Simulation summary

Task: estimate the r²SCAN result for a Zn atom (bonded to 3 O; to 4 O without the defect; 2.80 Å from the defect) at interstitial H (charge -1; as a hydroxyl; nearest metals In at 2.5 Å, In at 2.7 Å, Zn at 2.8 Å, Zn at 2.8 Å and In at 2.9 Å) in amorphous phase of In-Ga-Zn-O with 2:1:1 cation stoichiometry (remark: such values missed their lab check; a learned potential made the glass; the structure isn't a minimum in HSE06; metals trap two of the electrons, and in HSE06 such forms are almost never as stable as charge +1; includes a lasting rearrangement of the glass).
Answer: nuclear quadrupole coupling constant C_Q of ⁶⁷Zn 14.7 MHz and quadrupolar asymmetry parameter η_Q 0.38